Computed values

vapor-phase protolysis NiCl2 + HN(CH3)2 -> Ni(N(CH3)2)Cl + HCl by transition-state theory with Eckart tunneling on ωB97M-V//ωB97X-D3(BJ) (remark: this method missed its lab check on rates; the pair may be trapped as a complex) → log10 k at 100 °C (high-pressure limit, k in cm³ molecule⁻¹ s⁻¹) -20.9, log10 k at 200 °C (high-pressure limit, k in cm³ molecule⁻¹ s⁻¹) -19.3, log10 k at 300 °C (high-pressure limit, k in cm³ molecule⁻¹ s⁻¹) -18.1, log10 k at 400 °C (high-pressure limit, k in cm³ molecule⁻¹ s⁻¹) -17.3
protolysis reaction Ta(CH3)3Cl2(g) + CH3C(O)OH(g) → Ta(CH3C(O)O)(CH3)3Cl(g) + HCl(g) by transition-state theory with Eckart tunneling on r2SCAN-D4//ωB97X-D3(BJ) (remark: the same calculation in ωB97M-V missed its lab check on rates) → log10 k at 100 °C (high-pressure limit, k in cm³ molecule⁻¹ s⁻¹) -14.1, log10 k at 200 °C (high-pressure limit, k in cm³ molecule⁻¹ s⁻¹) -14.3, log10 k at 300 °C (high-pressure limit, k in cm³ molecule⁻¹ s⁻¹) -14.5, log10 k at 400 °C (high-pressure limit, k in cm³ molecule⁻¹ s⁻¹) -14.5
the gas-phase reaction Hf(MeCp)2(CH3)2 + HOSiH2OSiH2OH → Hf(OSiH2OSiH2OH)(MeCp)2(CH3) + CH4, path: direct proton transfer from the second OH; second reactant: a molecular model of a pair of neighbouring silanols; surface modeled: silica by transition-state theory with Eckart tunneling on ωB97M-V//ωB97X-D3(BJ) (remark: not checked against measurements) → log10 k at 100 °C (high-pressure limit, k in cm³ molecule⁻¹ s⁻¹) -19.8, log10 k at 200 °C (high-pressure limit, k in cm³ molecule⁻¹ s⁻¹) -19.4, log10 k at 300 °C (high-pressure limit, k in cm³ molecule⁻¹ s⁻¹) -19.2, log10 k at 400 °C (high-pressure limit, k in cm³ molecule⁻¹ s⁻¹) -19.0
the gas-phase oxidative addition Rh(CH2CHCH2)(CO) + CH3OH → RhH(CH2CHCH2)(CH3O)(CO) by transition-state theory with Eckart tunneling on ωB97M-V//ωB97X-D3(BJ) (remark: this method missed its lab check on rates; may be far slower at low pressure) → log10 k at 100 °C (high-pressure limit, k in cm³ molecule⁻¹ s⁻¹) -21.5, log10 k at 200 °C (high-pressure limit, k in cm³ molecule⁻¹ s⁻¹) -20.0, log10 k at 300 °C (high-pressure limit, k in cm³ molecule⁻¹ s⁻¹) -19.1, log10 k at 400 °C (high-pressure limit, k in cm³ molecule⁻¹ s⁻¹) -18.4
reaction of Al(CH3)(OH)2 with H2O to form Al(OH)3 and CH4 in the gas phase by transition-state theory with Eckart tunneling on PW6B95-D3(BJ)//ωB97X-D3(BJ) (remark: the same calculation in ωB97M-V missed its lab check on rates) → log10 k at 100 °C (high-pressure limit, k in cm³ molecule⁻¹ s⁻¹) -13.8, log10 k at 200 °C (high-pressure limit, k in cm³ molecule⁻¹ s⁻¹) -13.7, log10 k at 300 °C (high-pressure limit, k in cm³ molecule⁻¹ s⁻¹) -13.7, log10 k at 400 °C (high-pressure limit, k in cm³ molecule⁻¹ s⁻¹) -13.6
reaction of NiCl2 with HI to form NiClI and HCl in the gas phase by transition-state theory with Eckart tunneling on ωB97M-V//ωB97X-D3(BJ) (remark: this method missed its lab check on rates; overstated, as the saddle lies below the reactants) → log10 k at 100 °C (high-pressure limit, k in cm³ molecule⁻¹ s⁻¹) -9.9, log10 k at 200 °C (high-pressure limit, k in cm³ molecule⁻¹ s⁻¹) -10.2, log10 k at 300 °C (high-pressure limit, k in cm³ molecule⁻¹ s⁻¹) -10.4, log10 k at 400 °C (high-pressure limit, k in cm³ molecule⁻¹ s⁻¹) -10.5
the gas-phase ligand exchange GaF3 + GeH4 → GaHF2 + GeH3F by transition-state theory with Eckart tunneling on r2SCAN-D4//ωB97X-D3(BJ) (remark: not checked against measurements) → log10 k at 100 °C (high-pressure limit, k in cm³ molecule⁻¹ s⁻¹) -15.4, log10 k at 200 °C (high-pressure limit, k in cm³ molecule⁻¹ s⁻¹) -14.8, log10 k at 300 °C (high-pressure limit, k in cm³ molecule⁻¹ s⁻¹) -14.4, log10 k at 400 °C (high-pressure limit, k in cm³ molecule⁻¹ s⁻¹) -14.1
Al(CH3)3 + CF3 → Al(CH2)(CH3)2 + CHF3 (abstraction, gas phase) by transition-state theory with Eckart tunneling on r2SCAN-D4//ωB97X-D3(BJ) → log10 k at 100 °C (high-pressure limit, k in cm³ molecule⁻¹ s⁻¹) -16.0, log10 k at 200 °C (high-pressure limit, k in cm³ molecule⁻¹ s⁻¹) -15.7, log10 k at 300 °C (high-pressure limit, k in cm³ molecule⁻¹ s⁻¹) -15.4, log10 k at 400 °C (high-pressure limit, k in cm³ molecule⁻¹ s⁻¹) -15.2
protolysis reaction TaI5(g) + (CH3)3CNH2(g) → Ta((CH3)3CNH)I4(g) + HI(g) by transition-state theory with Eckart tunneling on r2SCAN-D4//ωB97X-D3(BJ) (remark: the same calculation in ωB97M-V missed its lab check on rates) → log10 k at 100 °C (high-pressure limit, k in cm³ molecule⁻¹ s⁻¹) -21.3, log10 k at 200 °C (high-pressure limit, k in cm³ molecule⁻¹ s⁻¹) -20.1, log10 k at 300 °C (high-pressure limit, k in cm³ molecule⁻¹ s⁻¹) -19.3, log10 k at 400 °C (high-pressure limit, k in cm³ molecule⁻¹ s⁻¹) -18.8
the gas-phase abstraction MoCl4 + SiCl3 → MoCl3 + SiCl4 by transition-state theory with Eckart tunneling on r2SCAN-D4//ωB97X-D3(BJ) (remark: not checked against measurements; overstated, as the saddle lies below the reactants) → log10 k at 100 °C (high-pressure limit, k in cm³ molecule⁻¹ s⁻¹) -15.7, log10 k at 200 °C (high-pressure limit, k in cm³ molecule⁻¹ s⁻¹) -15.7, log10 k at 300 °C (high-pressure limit, k in cm³ molecule⁻¹ s⁻¹) -15.6, log10 k at 400 °C (high-pressure limit, k in cm³ molecule⁻¹ s⁻¹) -15.6
gas-phase abstraction Pt(CH3)2(cod) + O → Pt(CH2)(CH3)(cod) + OH, cod: 1,5-cyclooctadiene by transition-state theory with Eckart tunneling on ωB97M-V//ωB97X-D3(BJ) (remark: not checked against measurements) → log10 k at 100 °C (high-pressure limit, k in cm³ molecule⁻¹ s⁻¹) -12.4, log10 k at 200 °C (high-pressure limit, k in cm³ molecule⁻¹ s⁻¹) -12.3, log10 k at 300 °C (high-pressure limit, k in cm³ molecule⁻¹ s⁻¹) -12.3, log10 k at 400 °C (high-pressure limit, k in cm³ molecule⁻¹ s⁻¹) -12.2
reaction of SiHF(CH3)2 with HF to form SiHF2CH3 and CH4 in the gas phase by transition-state theory with Eckart tunneling on r2SCAN-D4//ωB97X-D3(BJ) (remark: the same calculation in ωB97M-V missed its lab check on rates) → log10 k at 100 °C (high-pressure limit, k in cm³ molecule⁻¹ s⁻¹) -28.2, log10 k at 200 °C (high-pressure limit, k in cm³ molecule⁻¹ s⁻¹) -25.1, log10 k at 300 °C (high-pressure limit, k in cm³ molecule⁻¹ s⁻¹) -23.0, log10 k at 400 °C (high-pressure limit, k in cm³ molecule⁻¹ s⁻¹) -21.6